DFT results

Formula & Symmetry & Case & Theory & Remark & Calculated band gap [eV] & observed \\
\hline
BaGa2Se4 & Cccm & - & DFT (PBEsol) & - & 1.76 & - \\
half-Heusler LiZnAs & F-43m & +1% uniaxial strain along [110] & HSE06 hybrid DFT & - & 1.55 & unstrained LiZnAs (F-43m): band gap 1.5 eV (direct) \\
PtGe2 & Fm-3m & - & HSE12s+SOC & - & 0.00 & PtGe2 (Pnnm): band gap 0 eV (metallic, no gap) \\
PdIr$_2$Zr & No. 123 & - & HSE06 hybrid DFT & - & 0.00 & - \\
Zr3Nb3Ir2 & Pmm2 & on the lattice of Ti3Nb3Ir2 & OFR2 & - & 0.00 & - \\
CuMn$_2$Ge & No. 123 & - & HSE06 hybrid DFT & doubtful: it relaxed to a cell whose proportions differ from the given one's by over 8% & 0.00 & - \\
1T-ZrS2 & P-3m1 & - & HSE06+D3(BJ) & - & 1.67 & band gap 1.82 eV \\
Hg$_2$Ge$_2$P$_3$As & C2 & - & HSEsol & - & 0.68 & - \\